1. B diffusion along the coincidence interface of Ir(111) with Si-terminated 3C-SiC(111), matched at 4:3 surface cells, rotated by 30°, SiC strained by 1.9% and 1.9%: RPBE (remark: the same calculation in r2SCAN missed its lab check; an idealized interface) energy of the segregated solute minus that at its most stable site in bulk Ir -1.05 eV
2. Zn in the Σ = 5 (310) symmetric tilt boundary of fcc Ir, tilt axis [001], GB solute coverage = 1.07 atoms nm⁻²: r2SCAN meta-GGA (remark: this method missed its lab check) min. E_seg, E(most stable segregation site) − E(most stable site in bulk Ir) -0.31 eV
3. Ti diffusion along the coincidence-site-lattice interface between Ir(111) and O-terminated α-quartz SiO₂(0001), surface cell ratio 13:4, misorientation 13.9°, ε1 = -0.4% and ε2 = -0.4% in SiO₂: r2SCAN meta-GGA (remark: this method missed its lab check; an idealized interface) energy of the segregated solute minus that at its most stable site in bulk Ir -2.92 eV
4. Si hopping along the Ir/TiN coincidence interface (Ir(111) ∥ TiN(111), N-terminated), surface cell ratio 16:13, misorientation 13.9°, ε1 = 0.8% and ε2 = 0.8% in TiN: r2SCAN meta-GGA (remark: this method missed its lab check; an idealized interface) energy of the segregated solute minus that at its most stable site in bulk Ir -1.42 eV